Simulation summary

According to HSE06, As substituting for Si at the Σ3 (111)[1-10] symmetric tilt grain boundary in diamond-cubic Si (in charge state +1, with 1.16 nm² of boundary area per solute atom) (remark: not checked against measurements; no finite-size charge correction) has a segregation energy from a substitutional site in bulk Si (negative if bound) (most stable site) of -0.01 eV.